DFT results

Formula  Symmetry  Method  Result  expt.
rhombohedral Li₂Cu₅S₅  R-3m, rhombohedral  r²SCAN  ρ_calc 4.36 g/cc; ΔE vs. competing phases 8 meV atom⁻¹; atomisation energy per atom 3.70 eV atom⁻¹; DOS at EF 0.51 per eV per atom  -
hexagonal SnPo  P6₃/mmc, hexagonal  r2SCAN+rVV10  ρ_calc 7.94 g/cc; ΔE vs. competing phases 53 meV atom⁻¹; atomisation energy per atom 3.05 eV atom⁻¹; DOS at EF 0.22 per eV per atom  -
trigonal Mg₂ScAsSe₂  P3m1, trigonal  r2SCAN+rVV10  ρ_calc 4.40 g/cc; ΔE vs. competing phases 65 meV atom⁻¹; atomisation energy per atom 4.17 eV atom⁻¹  -
monoclinic NiCrO₂  P2₁/m, monoclinic  r²SCAN  ρ_calc 5.46 g/cc; ΔE vs. competing phases 107 meV atom⁻¹; atomisation energy per atom 5.16 eV atom⁻¹  -
orthorhombic CsRbInSb₂  Pnma, orthorhombic  r2SCAN+rVV10  ρ_calc 4.55 g/cc; ΔE vs. competing phases 1 meV atom⁻¹; atomisation energy per atom 2.53 eV atom⁻¹  -
monoclinic Cu₂ZnGaSi₂P₃S₃  P2, monoclinic  r2SCAN+rVV10  ρ_calc 3.86 g/cc; ΔE vs. competing phases 10 meV atom⁻¹; atomisation energy per atom 4.07 eV atom⁻¹  -
Au2InGaTe4  I222  r²SCAN  ρ_calc 7.05 g/cc; ΔE vs. competing phases 7 meV atom⁻¹; atomisation energy per atom 2.95 eV atom⁻¹  -
monoclinic SrLaVMoO₆  P2₁, monoclinic  r²SCAN  ρ_calc 6.33 g/cc; ΔE vs. competing phases 26 meV atom⁻¹; atomisation energy per atom 6.26 eV atom⁻¹  -
tetragonal ZnGa₂SiN₄  I-42m, tetragonal  r2SCAN+rVV10  ρ_calc 5.59 g/cc; ΔE vs. competing phases 10 meV atom⁻¹; atomisation energy per atom 4.83 eV atom⁻¹  -
cubic Y₃GaC  Pm-3m, cubic  DFT-LDA  ρ_calc 5.36 g/cc; ΔE vs. competing phases 14 meV atom⁻¹; DOS at EF 0.19 per eV per atom  -
TiTaCoNi  F-43m  r²SCAN  ρ_calc 10.33 g/cc; ΔE vs. competing phases 122 meV atom⁻¹; atomisation energy per atom 5.71 eV atom⁻¹; DOS at EF 0.75 per eV per atom  -
wurtzite beryllium telluride  -  r²SCAN  ρ_calc 5.01 g/cc; ΔE vs. competing phases 6 meV atom⁻¹; atomisation energy per atom 3.49 eV atom⁻¹  BeTe (F-43m): cohesive energy 661 kJ/mol (heats of formation); BeTe (zincblende, F-43m): density 5.09 g/cm³ (calculated density)
delafossite LaCuO₂  -  r2SCAN+U  ρ_calc 5.36 g/cc  -
rhombohedral Li₃Hf₃Ta₂Co₅Ge₅  R3m, rhombohedral  r2SCAN+rVV10  ρ_calc 10.54 g/cc; ΔE vs. competing phases 51 meV atom⁻¹; atomisation energy per atom 5.29 eV atom⁻¹  -
monoclinic Lu₄HfTi₃O₁₄  Cm, monoclinic  r2SCAN+U  ρ_calc 7.93 g/cc; ΔE vs. competing phases 24 meV atom⁻¹  -
rhombohedral MgGa₂As₂  R-3m, rhombohedral  r²SCAN  ρ_calc 4.91 g/cc; ΔE vs. competing phases 82 meV atom⁻¹; atomisation energy per atom 3.05 eV atom⁻¹; DOS at EF 0.07 per eV per atom  -